lead selenide (PbSe) [#63], two-dimensional crystal, 1 layer | HSE06@PBE | electron affinity 3.06 eV [observed: PbSe (Fm-3m): electron affinity 4.2 eV]
ordered Si₀.₂₅Ge₀.₇₅O₂ [#156] | PBEsol0 (remark: doubtful: it includes the strain energy of another functional's geometry) | mixing enthalpy with respect to P63/mmc SiO₂ and P63/mmc GeO₂ 8.937 meV per atom
WMoSi4 [C2/m], (100) surface, 7.8 Å film | GGA-PBEsol | density of states within about 0.2 eV of the Fermi energy 0.562 states/eV per atom
NbSbF [#160], (112̄0) facet, 4.6 Å film | GGA-PBE | density of states within about 0.2 eV of the Fermi energy 0.401 states/eV per atom
KMgBi [P4/nmm], (100) surface, 9.7 Å film | r²SCAN | E_vac − E_VBM 3.53 eV
ordered Hf₀.₅Zr₀.₅Se₂ [#12], two-dimensional crystal, 1 layer | r²SCAN+D3(BJ) | E_vac − E_VBM 5.94 eV
Rb2SnO2 [P212121], neutral O vacancy (4-fold site), 40-atom cell | B3LYP | computed width of the largest electronic gap close to EF 2.286 eV | computed highest occupied to lowest unoccupied eigenvalue gap 2.286 eV
vanadium(III) chloride (VCl₃) [#148] | PBE+D3(BJ) | density of states within about 0.2 eV of the Fermi energy 0.942 states/eV per atom | spin polarization ratio near the Fermi energy 100 % | maximum local spin moment 1.793 μ_B
PtIr, slab model of the (010) surface, about 8 Å thick, with Ni for the outermost Ir | GGA-PBEsol | electron work function 5.21 eV
CdSnO3 [C2/m], neutral Sn vacancy, 30-atom cell | WC | total magnetization of the cell 4 μ_B | maximum local spin moment 0.865 μ_B
Sn3SSe5 [Cm] | PBE+D3(BJ) | CBM effective mass 0.28 mₑ
alpha-germanium telluride, (112̄0) facet, 8.4 Å film | RPBE | E_vac − E_VBM 4.64 eV
ZnMgGeS₄ [#74] | r²SCAN (remark: doubtful: the gap is so narrow that the bands may be inverted) | directionally averaged hole effective mass (harmonic mean) 1.144 mₑ
CaZn2Ge2 [P4/nmm], (100) surface, 8.5 Å film | PBE+D3(BJ) | electron work function 3.88 eV
MoSeTe [#160], two-dimensional crystal, 2 layers | PBE+D3(BJ) (remark: doubtful) | E_vac − E_VBM 5.46 eV
MnTiCaSrO₆ [#47] | GGA-PBEsol | formation energy -2.82 eV per atom
C40 niobium disilicide, (0001) facet, 6.6 Å film | GGA-PBE (remark: doubtful: it includes the strain energy of another functional's geometry) | surface energy γ 2.28 J m⁻²
AlKTe₂ [#140], (101) facet, 10.7 Å film | GGA-PBEsol | E_vac − E_VBM 4.78 eV
tantalum carbide (TaC) [#186], (112̄0) facet, 8.6 Å film | GGA-PBE | surface energy γ 2.18 J m⁻² [observed: TaC (phase not stated): mean surface energy 1.29 J/m² (1373 K)]
SnZnCo₂ [#123], (110) facet, 8.6 Å film | GGA-PBE (remark: doubtful) | electron work function 4.52 eV
Co₃LiNa₂O₆ [#12], (100) facet, 12.6 Å film | LDA+U | electron affinity 2.61 eV
ZnCd7Te8 [P3m1] | r²SCAN (remark: doubtful: it includes the strain energy of another functional's geometry) | mixing enthalpy with respect to P63mc CdTe and P63mc ZnTe 4.716 meV per atom
Ti₃CN₂ [#164], neutral C interstitial, 24-atom cell, from the pure elements | MACE-MPA-0 (machine-learned potential) | formation energy 5.51 eV
CdZn3S4 [P3m1], (11-20) surface, 3.9 Å film | PET-OMat-S+D3(BJ) (machine-learned potential) | surface energy γ 0.50 J m⁻²
NbSe2 [P63/mmc], sheet, 3 layers | PBE+D3(BJ) | density of states within about 0.2 eV of the Fermi energy 0.628 states/eV per atom
ordered PbSe₀.₆Te₀.₄ [#12], (100) facet, 6.5 Å film | PW91 | electron affinity 4.25 eV
zinc metasilicate (ZnSiO₃) [#155] | GGA-PBE | computed width of the largest electronic gap close to EF 2.961 eV | computed highest occupied to lowest unoccupied eigenvalue gap 2.961 eV
Al₄Ni₃ [#12], (001) facet, 13.7 Å film | WC (remark: doubtful: it includes the strain energy of another functional's geometry) | surface energy γ 1.60 J m⁻²
ordered Mg₀.₅Hg₀.₅S [#160], N on the S site (next to 1 Hg and 3 Mg), under +1.5% of biaxial strain in the (0001) plane ({111} on the underlying cubic axes), 25% N | AM05 | total magnetization of the cell 1 μ_B
ordered Hg₀.₅Cd₀.₅Se [#156], (112̄0) facet, 8.8 Å film | SevenNet-0+D3(BJ) (machine-learned potential) | surface energy γ 0.33 J m⁻²
ordered Hf₀.₅Zr₀.₅Cl₄ [#3] | r²SCAN+D3(BJ) | average nearest-neighbor distance around Hf (CN = 6) 2.468 Å | average nearest-neighbor distance around Zr (CN = 6) 2.498 Å
NiPtV [#44], (010) facet, 7.3 Å film | PW91 | electron work function 4.29 eV